Simulation summary

crystal & symmetry & system & functional & remark & result \\
\hline
ZnAs & Pbca & (001) surface, ending in Zn over As, from the bulk band edges & DFT (r2SCAN) & - & ionisation energy 4.67 eV \\
Mg2Cd3TeS4 & I-4m2 & (1110) surface, ending in CdS over Mg & r2SCAN+rVV10 & - & calculated energy gap at the surface 1.34 eV \\
RhSbS3 & Pnma & Sn on Sb's site, in the growth that favours it most & r2SCAN with HSE06 band edges & further charges may be stable & ΔH$_{f}$ (E$_{F}$ = E$_{VBM}$ + E$_{g}$/2) 0.27 eV \\
ZrMo2O8 & C2/c & (001) surface, ending in O over O and O, from the bulk band edges & DFT (r2SCAN) & - & ionisation energy 8.40 eV \\
SrBe$_{3}$O$_{4}$ & P$\bar{6}$2c, #190 & substitutional nitrogen impurity at the oxygen site, at (x, y, z) = (0.33, 0, 0), Wyckoff 6g & hybrid DFT (HSE06) & - & ε(0/2+) − E$_{v}$ 1.10 eV; E$_{c}$ − ε(0/2+) 4.62 eV; acceptor ionization energy (-/0) 2.66 eV; E$_{c}$ − ε(-/0) 3.06 eV \\
(001)-oriented Li$_{3}$Sr$_{2}$NbN$_{4}$ surface & Pnnm, #58 & terminated by 2 Li (out of Li$_{2}$SrN$_{2}$), with SrN$_{2}$ (out of Li$_{2}$SrN$_{2}$) and Li$_{2}$Sr$_{2}$Nb$_{2}$N$_{4}$ beneath & DFT (r2SCAN) & - & outward relaxation of surface Li atoms relative to the slab center -0.12 Å \\
(001)-oriented K$_{2}$PdSe$_{2}$ surface & Immm, #71 & K-terminated, with PdSe$_{2}$ beneath & r2SCAN+rVV10 & - & calculated energy gap at the surface 0.93 eV \\
ordered Hf$_{0.8}$Ti$_{0.2}$N & I4/m, #87 & - & DFT (r2SCAN) & - & average volume per atom 11.3 A^3/atom \\
CdIn4Sb4Se & R3m & (10-11) surface, ending in In over Se and, on the other side, ending in Sb over In, Sb and In & r2SCAN+rVV10 & - & surface energy averaged over both terminations 0.64 J/m^2; mean tensile surface stress τ (in-plane average) 0.3 N/m \\
scheelite-type strontium chromate & - & substitutional phosphorus impurity at the chromium site & r2SCAN with HSE06 band edges & further charges may be stable & acceptor ionization energy (-/0) 1.95 eV; E$_{c}$ − ε(-/0) 1.90 eV \\
(001)-oriented SrYBS$_{4}$ surface & P2$_{1}$/m, #11 & Sr-terminated, with S beneath, from the bulk band edges & DFT (r2SCAN) & - & ionisation energy 3.32 eV \\
CaWO4 & I41/a & interstitial W, in the growth that favours it most & r2SCAN with HSE06 band edges & further charges may be stable & ΔH$_{f}$ (E$_{F}$ = E$_{VBM}$ + E$_{g}$/2) 2.67 eV \\